DFT results

## LaAgSTe [P21/c], +1.6% biaxial strain in the (010) plane
PBE0@PBE results
computed energy gap: 2.2 eV

## La₃YAl₄O₁₂ [No. 229], at 6 GPa
DFT-PBEsol results
computed energy gap: 3.3 eV